Simulation summary

When Rb3Ce2TbS6 (space group C2/m) is calculated with r²SCAN+rVV10, the M_tot (excl. Tb 4f) is 2 μB per formula unit and the magnetisation without the terbium 4f contribution is 0.067 T.
We ran DFT (r2SCAN) on GdTbCu2O4 (space group #164) and found that its M_tot (excl. Tb 4f) is 0.00 μB per formula unit.
When Na2GdTbO4 (space group #119) is calculated with DFT (r2SCAN), the M_tot (excl. Tb 4f) is 0.00 μB per formula unit.
We ran DFT (r2SCAN) on GdTbO2S (space group #156) and found that its M_tot (excl. Tb 4f) is 0.00 μB per formula unit.
We ran r²SCAN+rVV10 on Rb2GdTbTe4 (space group #164) and found that its M_tot (excl. Tb 4f) is 0.00 μB per formula unit.
We ran r²SCAN+rVV10 on Rb4CeTb3S8 (space group #166) and found that its M_tot (excl. Tb 4f) is 1 μB per formula unit and its magnetisation without the terbium 4f contribution is 0.026 T.
When K3CeTb2S6 (space group #12) is calculated with r²SCAN+rVV10, the M_tot (excl. Tb 4f) is 1 μB per formula unit and the magnetisation without the terbium 4f contribution is 0.037 T.